formula, space group, system, method, remark, result
monoclinic RbK₃Np₂Se₆, C2/m, -, r²SCAN+rVV10, -, mean Bader charge on rubidium atoms 0.76 e; mean Bader charge on potassium atoms 0.81 e; mean Bader charge on neptunium atoms 1.92 e; mean Bader charge on selenium atoms -1.17 e
tetragonal Ca₂AgAl, P4/mmm, -, r2SCAN, -, enthalpy of formation -0.2 eV/atom
orthorhombic Sn₃SbTe₂, Immm, -, r²SCAN+rVV10, -, number of 5s electrons per tin atom in filled states 1.8; normalized first moment of the occupied Sn 5s projected density of states about EF -6.46 eV; number of 5p electrons per tin atom in filled states 2.1; number of 5s electrons per antimony atom in filled states 1.6; normalized first moment of the occupied Sb 5s projected density of states about EF -9.24 eV; number of 5p electrons per antimony atom in filled states 3.4
Ca2ScIrO6, P21/c, -, HSE06, -, size of the largest magnetic moment inside any iridium atomic sphere 0.93 μ_B; size of the largest magnetic moment inside any oxygen atomic sphere 0.12 μ_B
cubic Ca₄Mg₄Fe₃H₂₂, P4̄3m, -, r2SCAN, -, splitting of the top two valence bands 0.00 eV
monoclinic Y₂Sc₃Pd₂, C2/m, -, r2SCAN, -, enthalpy of formation -0.5 eV/atom
Y5Ni6, Cmmm, -, r2SCAN, -, average Bader volume per Y atom 16.6 Å³; average Bader volume per Ni atom 21.5 Å³
rhombohedral Y₂Ni₃Ru, R3̄m, 99Ru Mössbauer parameters, r2SCAN, -, Ru isomer shift relative to Ru metal 0.10 mm/s; Ru Mössbauer quadrupole coupling constant e²qQ -0.55 mm/s; Vzz(Ru) -7.13 ×10²¹ V/m²; (Vxx − Vyy)/Vzz at the Ru site 0.00
rhombohedral Fe₃Ir, R3̄m, -, r2SCAN, -, bandwidth of hyperbolic dispersion 0.00 eV; avg. Im ε_inter for λ from 800 to 2500 nm 44
cubic MgIrPdSn, F4̄3m, -, r2SCAN, -, average Bader volume per Mg atom 5.2 Å³; average Bader volume per Ir atom 24.3 Å³; average Bader volume per Pd atom 19.1 Å³; average Bader volume per Sn atom 16.3 Å³
orthorhombic Sc₁₁Cu₄In₉, Cmmm, -, r2SCAN, -, mean Bader charge on scandium atoms 1.41 e; mean Bader charge on copper atoms -1.38 e; mean Bader charge on indium atoms -1.11 e
orthorhombic C₃H₁₀CdCl₃N, Pnma, -, r²SCAN+rVV10, -, Vzz(N) -2.09 ×10²¹ V/m²; (Vxx − Vyy)/Vzz at the N site 0.04; abs(CQ) for N 1.03 MHz; maximum nitrogen nuclear quadrupole resonance (NQR) frequency 0.783 MHz; Vzz(Cd) -2.82 ×10²¹ V/m²; (Vxx − Vyy)/Vzz at the Cd site 0.60
Ac3As2Se, Immm, -, r²SCAN+rVV10, -, computed Eg 0.0 eV
rhombohedral Cs₂NaSbF₆, R3̄m, -, r2SCAN, -, r2SCAN band gap before spin-orbit correction 4.47 eV
triclinic RbAg₂NbBr₈, P1̄, -, r²SCAN+rVV10, -, Vzz(Rb) -3.19 ×10²¹ V/m²; (Vxx − Vyy)/Vzz at the Rb site 0.39; abs(CQ) for Rb 10.3 MHz; maximum rubidium nuclear quadrupole resonance (NQR) frequency 5.28 MHz; Vzz(Ag) -6.51 ×10²¹ V/m²; (Vxx − Vyy)/Vzz at the Ag site 0.96
monoclinic BaGaSb₃, Cc, -, r²SCAN+rVV10, -, computed Eg 0.9 eV
triclinic AgSO₄·H₂O, P1̄, -, r2SCAN, -, "number of 2p electrons per oxygen atom in filled states 4.9; oxygen 2p band centre (filled states only, valence band top at zero) -3.71 eV"
orthorhombic Pu₂F₅, Ibam, -, r2SCAN, -, computed Eg 0.0 eV
monoclinic Ba₄IrAg₂, C2/m, -, r2SCAN, "metallic, and in good metals electrons carry most of the heat", B/G 1.99; longitudinal speed of sound 2.48 km s⁻¹; vt 1.36 km s⁻¹; average sound velocity 1.52 km s⁻¹; Debye temp. 133 K; minimum lattice thermal conductivity κ_min 0.25 W/mK
monoclinic LaCoC, P2₁/c, -, r2SCAN, -, elastic tensor component C11 137 GPa; elastic tensor component C12 100 GPa; elastic tensor component C13 105 GPa; elastic tensor component C22 202 GPa; elastic tensor component C23 103 GPa; elastic tensor component C33 225 GPa
tetragonal YHfIn₆, P4/mmm, -, r2SCAN, -, computed Eg 0.0 eV
tetragonal MgZr₂Ni, P4mm, -, r2SCAN, -, abs(CQ) for Ni 5.18 MHz; maximum nickel nuclear quadrupole resonance (NQR) frequency 2.59 MHz
monoclinic KCaCuH₄, P2₁/m, -, r2SCAN, -, electron DOS mass mde 1.8 m_0; 300 K effective density of conduction-band states NC 6.1e+19 cm^-3; CB1–CB2 separation 0.22 eV; mh 3.7 m_0; hole DOS effective mass 8.8 m_0; valence band effective density of states Nv at 300 K 6.5e+20 cm^-3
orthorhombic BiSbS₃, Pnma, -, r²SCAN+rVV10, -, modulus of rigidity (G) 9.1 GPa; Young modulus 24.7 GPa; transverse contraction ratio 0.36; density 5.33 g/cm3; K 27.6 GPa; universal anisotropy factor AU 6.9